Simulation summary

Task: estimate the r²SCAN-D4//ωB97X-D3(BJ) result for the reaction CFBr(g) + e⁻ → CBr(g) + F⁻(g) (remark: not checked against measurements).
Answer: thermochemical threshold energy at 0 K 1.71 eV